Crystal & Space group & Case & Method & Remark & Result \\
\hline
amorphous In-Ga-Zn-O (In:Ga:Zn = 2:3:1) & - & O atom (neighbours Ga at 1.83 Å (which has 4 O), Ga at 1.86 Å (5 O), Zn at 2.24 Å (4 O)), quenched, defect-free, sample ID 2, 1 eV broadening applied, energy calibrant: measured ZnO peak & r²SCAN with a full core hole & such values missed their lab check; a learned potential made the glass & onset of the O K-edge absorption (where the cross-section reaches 0.25 Mb) 532.35 eV; centroid of the O K-edge absorption (over 528 to 548 eV) 538.51 eV; peak energy of the O K-edge absorption (1st of 2 peaks) 534.0 eV; peak energy of the O K-edge absorption (2nd of 2 peaks) 537.2 eV \\
beta-Ga2O3 & - & selenium incorporated on the oxygen sublattice (Se_O), oxygen site having 4 gallium neighbours, mean distance 2.01 Å, excess of spin-up over spin-down worth 0 μB at charge +6 and 1 μB at charge +5 & HISS & it has rearranged away from the named sites; one charge is never the lowest (negative U); an unsure charge correction & mass-weighted displacement ΔQ between the charge states (+6/+5) 3.90 amu^½ Å; largest displacement of an atom between the charge states (+6/+5) 0.34 Å \\
bixbyite Y2O3 & - & nitrogen incorporated on the oxygen sublattice complexed with silicon incorporated on the yttrium sublattice (N_O–Si_Y), charge state +2, at the Y site coordinated by 6 O at 2.25–2.33 Å & r²SCAN & - & Bader charge of Y (one atom 3.8 Å from the defect's centre) 2.21 e; Bader charge of Y (one atom 3.9 Å from the defect's centre) 2.21 e; Bader charge of O (one atom 4.6 Å from the defect's centre) -1.47 e; Bader charge of O (one atom 4.7 Å from the defect's centre) -1.47 e \\
MgO & Fm-3m & B on Mg's site, net spin 1 μB at charge 0 and 0 μB at charge -1 & r²SCAN & from an extrapolated curve; such values missed their lab check & relaxation energy (charge -1, from the geometry of charge 0) 1.59 eV \\
scandium at a Σ13 (431)[-111] symmetrical tilt grain boundary in body-centered cubic molybdenum & - & replacing Mo, 0.99 solute atoms per nm² & r²SCAN & - & shortest Sc-Mo distance 2.80 Å; Bader charge of the Sc solute 1.45 e; expansion normal to the boundary, relative to the clean one 0.02 Å \\
perovskite BaTiO3 with 2 Nd for Ba and 2 Al for Ti in 8 formula units & - & one quasi-random cell, stress-free, space group Cm & HSE06 on r²SCAN+rVV10 geometries & not checked against measurements; 4f levels left out & calculated band gap 3.41 eV \\
hydroxylated hexagonal La2O3(0001) (10.0 OH/nm²) & - & surface O atom (bonded to 2 La, and to Ta of the adsorbate; 0.2 Å below the adsorbate-free surface's top heavy atom) beside the adsorbed product of the step O-Ta(NtBu)(NEt2)2* + H2O → O-Ta(NtBu)(NEt2)(OH)* + HNEt2 (earlier: Ta(NtBu)(NEt2)3 binds at O-H and loses NEt2 as HNEt2), surface coverage 0.83 nm⁻² & r²SCAN ΔSCF on r²SCAN+rVV10 geometries & its lab check passed, but had no case like this; one of several forms of this termination; the surface is metastable, as it has a lower form; the substrate's O line converged slowly; the product may have lower forms & initial-state part of the O 1s shift (relative to the substrate's own line) 0.68 eV \\
AlN (P63mc) with Sn on 2.78% of the Al sites (1.3×10²¹ cm⁻³) & - & periodic array of neutral dopants, at the undoped r2SCAN lattice, no spin-orbit coupling & HSE06 on r²SCAN geometries & not checked against measurements & shift of the valence band edge on doping (aligned at the host's cores) -0.011 eV; spectral weight kept by the valence band edge 90 %; share of the valence band edge on Sn 1.4 %; spin splitting of the valence band edge (minority minus majority) 0.063 eV \\
Co at a Ni site of the [-111] Σ7 (321) symmetric tilt grain boundary in NiAl with the CsCl structure & - & optimal segregation site, A = 0.92 nm² per solute atom & r²SCAN & - & shortest Co-Al distance from the solute 2.38 Å; shortest Co-Ni distance from the solute 2.79 Å; Bader charge of the Co solute -2.12 e; Hirshfeld magnetic moment of the Co solute 0.98 μB; Voronoi volume of the Co solute 11.6 Å³ \\
an extra W atom in amorphous Ru46W28N26 & - & relaxed from the largest voids, mean over sites & r²SCAN & not checked against measurements; a learned potential made the glass & solution energy (against bulk W) 0.35 eV \\
reaction Zr(MeCp)(CH3)* → Zr(MeCp)* + CH3* on Al-terminated D023-ZrAl3(110) & - & - & r²SCAN+rVV10//rev-vdW-DF2 & the same calculation in rev-vdW-DF2 missed its lab check & activation barrier from the adsorbed reactant 0.63 eV \\
GaAs (F-43m) with Mn on 3.12% of the Ga sites (6.9×10²⁰ cm⁻³) & - & periodic array of neutral dopants, at the undoped r2SCAN lattice, site symmetry -43m, no spin-orbit coupling & r²SCAN & not checked against measurements; the Fermi level is uncertain & Fermi level below the valence band edge 0.130 eV; Fermi level below the conduction band edge 1.039 eV \\
NH2* + O* → NH* + OH* on Rh(100) & - & - & RPBE//rev-vdW-DF2 & not checked against measurements & reaction energy (each species adsorbed separately) -0.18 eV \\
zincite (ZnO) & - & nitrogen incorporated on the oxygen sublattice complexed with sodium incorporated on the zinc sublattice (N_O–Na_Zn), ground-state structure at each charge state q & HSE06 & not checked against measurements & change in formation energy at a hydrostatic volume change of -1.5% (charge +2, Fermi level at the valence band top) 346 meV; change in formation energy at a hydrostatic volume change of +1.5% (charge +2, Fermi level at the valence band top) -353 meV; change in formation energy at -2% biaxial strain in the (001) plane (charge +2, Fermi level at the valence band top) 516 meV; change in formation energy at +2% biaxial strain in the (001) plane (charge +2, Fermi level at the valence band top) -623 meV; change in formation energy at -1% strain under uniaxial stress along [100] in the most favourable orientation (charge +2, Fermi level at the valence band top) 87 meV; change in formation energy at +1% strain under uniaxial stress along [100] in the most favourable orientation (charge +2, Fermi level at the valence band top) -80 meV \\
clean (0001) surface of cobalt & - & Sn atom (bonded to 3 Co of the surface) of reacted SnCl4 (split into Sn (on Co) and 4 × Cl (on Co)), surface coverage 1.19 nm⁻² & r²SCAN+rVV10 & other products may be lower & shortest bond length Sn-Co (to the surface) 2.53 Å; longest bond length Sn-Co (to the surface) 2.78 Å; height above the adsorbate-free surface's top heavy atom 2.2 Å \\
α-Al2O3 & - & lanthanum incorporated on the aluminum sublattice complexed with silicon incorporated on the aluminum sublattice (La_Al–Si_Al), charge 0, spin 1/2, about C1 symmetry, nucleus: Al with 6 O at 1.71 to 2.05 Å, 3.91 Å from the atom with the most spin & PBEsol on HSE06 geometries & this charge is never the stable one & quadrupole coupling eQVzz/h of ²⁷Al -13.6 MHz; net spin on the atom (in its Voronoi cell) 0.011 electrons \\
wurtzite AlN & - & hafnium incorporated on the aluminum sublattice complexed with zinc incorporated on the aluminum sublattice (Hf_Al–Zn_Al), ground-state structure at each charge state q & HSE06 & not checked against measurements & change in formation energy at a hydrostatic volume change of -1.5% (charge 0) 232 meV; change in formation energy at a hydrostatic volume change of +1.5% (charge 0) -226 meV; change in formation energy at -2% biaxial strain in the (001) plane (charge 0) 552 meV; change in formation energy at +2% biaxial strain in the (001) plane (charge 0) -566 meV; change in formation energy at -1% strain under uniaxial stress along [100] in the most favourable orientation (charge 0) 95 meV; change in formation energy at +1% strain under uniaxial stress along [100] in the most favourable orientation (charge 0) -104 meV \\
HF/H3O⁺-mediated cleavage of the Mo–N bond in aqueous solution (oxidised molybdenum nitride surface modelled as a MoO2(OH)-NHMoO2OH cluster) & - & 3 extra explicit H2O, [preassociated etchant] = 1 M, via initial coordination of the entering group to the metal & ωB97M-V/C-PCM//B3LYP-D4 & this method missed its lab check; includes the metal's uptake of water; the metal may hold too few waters; forms with a further bridge, which can be much lower, were left out & Gibbs energy of the reactant complex relative to the separated reactants (25 °C) -43.7 kJ/mol; Gibbs energy of the first transition state relative to the separated reactants (Mo-F forms and H transfer, 25 °C) -3.1 kJ/mol; Gibbs energy of the intermediate relative to the separated reactants (with the bond whole and a new group other than water on the metal, 25 °C) -85.2 kJ/mol; Gibbs energy of the second transition state relative to the separated reactants (Mo-N breaks, 25 °C) -48.2 kJ/mol; Gibbs energy of the product complex relative to the separated reactants (25 °C) -144.8 kJ/mol \\
MoC & P-6m2 & silicon incorporated on the carbon sublattice (Si_C) & optB86b-vdW on r²SCAN geometries & not checked against measurements & solution energy (against bulk Si and diamond) 2.80 eV \\
hydroxylated monoclinic HfO2(-111), with 2.3 terminal OH and 2.3 bridging OH per nm² & - & band of the bend of OH bonded to Mo (mixed with the Hf-O stretch of O bonded to Hf and Mo; one mode per cell) at the reacting site after the step O-MoO2Cl* + H2O → O-MoO2(OH)* + HCl (earlier: MoO2Cl2 binds at O-H and loses Cl as HCl), 1.3 nm² cell & r²SCAN+rVV10 & the product may have lower forms & share of the named motion in the band 35 % \\
free-standing (101) slab of tetragonal (P42/nmc) Hf0.5Zr0.5O2 with 6 cation layers & - & indexed on a 3.6 × 3.6 × 5.2 Å cell, Hf and Zr in alternate planes, 1×2 cell, bare, doped with 2 Y for Hf and 1 O vacancy per 90 Å² cell, dopants in the second cation layer at the face with the lower vacuum level before doping & r²SCAN on r²SCAN+rVV10 geometries & not checked against measurements & solution energy (taking up bixbyite Y2O3 and giving off monoclinic HfO2) -0.729 eV per Y; change on doping in the vacuum-level step (face with the higher vacuum level before doping minus face with the lower vacuum level before doping) 0.31 eV \\
elementary step MoCl5(ads) + SiI3(ads) → MoCl4(ads) + SiClI3(ads) on Si-terminated hexagonal MoSi2(10-11) & - & - & harmonic transition-state theory on rev-vdW-DF2 & this method missed its lab check on barriers; the surface itself rearranges; the path may rise further; a much lower path may exist; only an estimate, as no saddle converged & log10 of the backward rate constant in s⁻¹ (300 °C, per site at unit coverages) 4.2 \\
amorphous In-Ga-Zn-O (In:Ga:Zn = 2:1:3) & - & O atom (bonded to 2 In and 2 Zn; 3.42 Å from the defect) at interstitial H (charge -1; as a hydroxyl; nearest metals Zn at 2.5 Å, In at 2.7 Å, Zn at 2.7 Å, Zn at 2.8 Å and In at 3.1 Å) & r²SCAN & not checked against measurements; a learned potential made the glass; metals trap two of the electrons, and in HSE06 such forms are almost never as stable as charge +1; includes a lasting rearrangement of the glass; without the cell's charged background, about 0.2 eV higher per unit of positive charge; with the core hole its sign may differ & initial-state O 1s binding-energy shift (relative to its element's mean in the defect-free film) -0.28 eV; initial-state O 1s binding-energy shift (relative to the same atom without the defect) -0.12 eV \\
the aqueous cleavage of the Zr-O bond of Zr(OH)3-OZr(OH)3 (a cluster model of ZrO2) by F⁻ & - & 6 further explicit waters, etchant at 1 mol/L, an alternative to the lowest path found, a path on which the metal first binds the new group & ωB97M-V/C-PCM//B3LYP-D4 & this method missed its lab check; the metal has fewer neighbors than in many solids, so may react far more easily than its film; the metal may hold too few waters; ωB97M-V's barriers on metals are below measured ones; forms with a further bridge, which can be much lower, were left out & Gibbs energy barrier at 25 °C (largest rise from the reactants or any minimum reached first) 68.4 kJ/mol \\